{"compound": "1T-TiSe2", "system": "2D sheet, 4 layers", "method": "PBE+D3(BJ)", "D(E) averaged from about 0.2 eV below to about 0.2 eV above E_F [states/eV per atom]": 0.307}